Calculated properties

At the r2SCAN+rVV10 and r2SCAN level, Ag2SiSe3 in Cmc21 shows a piezoelectric stress coefficient e_33 maximized over crystal orientation of 0.25 C m⁻², a longitudinal piezoelectric d constant maximised over direction of 7.3 pC/N, a largest shear piezoelectric modulus d of 16.8 pC/N, a piezoelectric voltage constant g_33 maximized over crystal orientation of 75.5 mV m/N, a largest squared thickness coupling factor of 1.1 % and a max. thickness-shear k² of 3.2 %.
At the r2SCAN+rVV10 and r2SCAN level, Sr2GeSe4 in No. 40 shows a piezoelectric stress coefficient e_33 maximized over crystal orientation of 0.59 C m⁻², a longitudinal piezoelectric d constant maximised over direction of 18.4 pC/N, a largest shear piezoelectric modulus d of 37.3 pC/N, a hydrostatic d coefficient magnitude of 1.5 pC/N, a piezoelectric voltage constant g_33 maximized over crystal orientation of 157 mV m/N and a largest squared thickness coupling factor of 5.7 %.
According to r2SCAN and HSE06, MnInAlS4 (manganese indium aluminum sulfide) in No. 82 has a piezoelectric stress coefficient e_33 maximized over crystal orientation of 0.23 C m⁻², a longitudinal piezoelectric d constant maximised over direction of 4.1 pC/N, a largest shear piezoelectric modulus d of 10.9 pC/N, a hydrostatic d coefficient magnitude of 0.0 pC/N, a piezoelectric voltage constant g_33 maximized over crystal orientation of 58.9 mV m/N and a largest squared thickness coupling factor of 1.0 %.
According to r2SCAN+rVV10 and r2SCAN, alpha-zinc(II) chloride has a piezoelectric stress coefficient e_33 maximized over crystal orientation of 0.18 C m⁻², a longitudinal piezoelectric d constant maximised over direction of 7.2 pC/N, a largest shear piezoelectric modulus d of 21.1 pC/N, a hydrostatic d coefficient magnitude of 0.0 pC/N, a piezoelectric voltage constant g_33 maximized over crystal orientation of 149 mV m/N and a largest squared thickness coupling factor of 1.9 %.